{"formula": "CoSb2O4", "sg": "P42/mbc", "xc": "PBE+U", "total magnetic moment per atom [Bohr magnetons per atom]": 0.0}
{"formula": "Ba₃Fe₂O₁₄Si₄", "sg": "No. 5", "xc": "DFT-r2SCAN", "total magnetic moment per atom [Bohr magnetons per atom]": 0.0}
{"formula": "CrO₂Pt", "sg": "No. 12", "case": "+2% biaxial strain parallel to (010), zero out-of-plane strain", "xc": "DFT-PBEsol", "total magnetic moment per atom [Bohr magnetons per atom]": 0.0}
{"formula": "HfN₂V", "sg": "No. 44", "xc": "revPBE", "total magnetic moment per atom [Bohr magnetons per atom]": 0.2}
{"formula": "F₆NiRb₃", "sg": "No. 2", "xc": "DFT-r2SCAN", "total magnetic moment per atom [Bohr magnetons per atom]": 0.1}
{"formula": "MnPd", "sg": "No. 166", "xc": "DFT-PBE", "remark": "not the ground state", "total magnetic moment per atom [Bohr magnetons per atom]": 2.1}
{"formula": "Co₃Ir", "sg": "No. 25", "xc": "DFT-PBEsol", "total magnetic moment per atom [Bohr magnetons per atom]": 1.3}
{"formula": "NaCl-type gadolinium(III) nitride", "xc": "DFT-PBEsol", "total magnetic moment per atom [Bohr magnetons per atom]": 3.5, "observed": "saturation moment per atom 3.3 μB (0 K)"}
{"formula": "CsCl-type MnZn", "case": "+1.6% biaxial strain parallel to (001), zero out-of-plane strain", "xc": "PW91", "total magnetic moment per atom [Bohr magnetons per atom]": 0.0}
{"formula": "CrLa₂O₄", "sg": "No. 139", "xc": "DFT (LDA)", "total magnetic moment per atom [Bohr magnetons per atom]": 0.3}
{"formula": "AlLa₂O₆Ru", "sg": "No. 87", "case": "(001)-plane biaxial strain: -1%", "xc": "DFT (LDA)", "total magnetic moment per atom [Bohr magnetons per atom]": 0.1}
{"formula": "Ti2Fe4O9", "sg": "Cc", "xc": "DFT-r2SCAN", "total magnetic moment per atom [Bohr magnetons per atom]": 0.0}
{"formula": "nickel", "sg": "No. 227", "case": "at p = 4.5 GPa", "xc": "DFT-PBEsol", "total magnetic moment per atom [Bohr magnetons per atom]": 0.4, "observed": "Ni (fcc, Fm-3m) at ambient pressure: saturation moment per atom 0.61 μB (298 K)"}
{"formula": "FeMnNi₃Pd₃", "sg": "No. 38", "case": "+1.5% uniaxial strain parallel to [010]", "xc": "DFT-PBE", "total magnetic moment per atom [Bohr magnetons per atom]": 1.2}
{"formula": "AgAlMn₂", "sg": "No. 123", "case": "magnetic moments reversed on every other (001) plane", "xc": "DFT-r2SCAN", "total magnetic moment per atom [Bohr magnetons per atom]": 0.0}
{"formula": "manganese diboride", "sg": "No. 191", "case": "(0001)-plane biaxial strain: +0.8%", "xc": "DFT-PBEsol", "total magnetic moment per atom [Bohr magnetons per atom]": 0.0, "observed": "unstrained MnB2 (AlB2 type, P6/mmm): saturation moment per atom 0.0833 μB (bulk magnetic measurements)"}
{"formula": "Fe₈Hf₃Nb", "sg": "No. 156", "case": "-0.8% uniaxial strain parallel to [0001]", "xc": "DFT-PBE", "total magnetic moment per atom [Bohr magnetons per atom]": 1.0}
{"formula": "MnNi₂O₃", "sg": "No. 164", "case": "in the CuNi₂O₃ lattice", "xc": "DFT (LDA)", "total magnetic moment per atom [Bohr magnetons per atom]": 1.0}
{"formula": "FeLa₂MnO₆", "sg": "No. 225", "xc": "DFT-PBE", "remark": "doubtful", "total magnetic moment per atom [Bohr magnetons per atom]": 0.1}
{"formula": "CoCuNi", "sg": "No. 156", "xc": "DFT-PBE", "total magnetic moment per atom [Bohr magnetons per atom]": 0.7}
{"formula": "CrO₃Rb₂", "sg": "No. 64", "xc": "DFT-r2SCAN", "total magnetic moment per atom [Bohr magnetons per atom]": 0.0}
{"formula": "GeNdSi", "sg": "No. 74", "case": "(001)-plane biaxial strain: -4.5%", "xc": "DFT (LDA)", "total magnetic moment per atom [Bohr magnetons per atom]": 1.1}
{"formula": "Ba₃Cr₂F₂O₅", "sg": "No. 139", "xc": "DFT-r2SCAN", "total magnetic moment per atom [Bohr magnetons per atom]": 0.0}
{"formula": "MoN₂V", "sg": "No. 123", "xc": "DFT (LDA)", "remark": "doubtful", "total magnetic moment per atom [Bohr magnetons per atom]": 0.0}
{"formula": "K₄NiO₆V₂", "sg": "No. 12", "xc": "DFT-r2SCAN", "total magnetic moment per atom [Bohr magnetons per atom]": 0.0}
{"formula": "LiCuFeF6", "sg": "P42nm", "xc": "PBE+U", "total magnetic moment per atom [Bohr magnetons per atom]": 0.4}
{"formula": "Hf₂O₈VZr", "sg": "No. 25", "case": "in the Hf₂ZrNbO₈ lattice", "xc": "PBE+U", "total magnetic moment per atom [Bohr magnetons per atom]": 0.1}
{"formula": "Ca₃Ga₇Ni₂", "sg": "No. 166", "xc": "DFT-PBE", "total magnetic moment per atom [Bohr magnetons per atom]": 0.0}
{"formula": "TaVSe5", "sg": "I4mm", "case": "at 1.5 GPa", "xc": "TPSS", "total magnetic moment per atom [Bohr magnetons per atom]": 0.1}
{"formula": "As₂Mn₂Sr", "sg": "No. 164", "xc": "WC", "remark": "not the ground state", "total magnetic moment per atom [Bohr magnetons per atom]": 0.9}
{"formula": "Ge₂LaMnO₇", "sg": "No. 67", "xc": "DFT-r2SCAN", "total magnetic moment per atom [Bohr magnetons per atom]": 0.0}
{"formula": "FeMnNi₂", "sg": "No. 156", "case": "in the FePtNi₂ lattice", "xc": "DFT-PBE", "total magnetic moment per atom [Bohr magnetons per atom]": 1.9}